HSE06 ΔSCF on r2SCAN+rVV10 geometries gives a Zr atom (in C7H11NZr; bonded to N and 5 C, and to 3 O of the surface) of the adsorbed product of the step O-H* + O-Zr(C5H5)(NMe2)2* → (O)2Zr(C5H5)(NMe2)* + HNMe2 (earlier: ZrCp(NMe2)3 binds at O-H and loses NMe2 as HNMe2) on hydroxylated monoclinic ZrO2(-111) surface (4.5 bridging OH/nm²) (coverage 0.75 per nm²) (remark: not checked against measurements; the product may have lower forms; less sure for a transition metal in a compound) a Zr 3d5/2 chemical shift relative to Zr bonded to 3 N and 5 C in gaseous cyclopentadienyltris(dimethylamido)zirconium of 0.12 eV.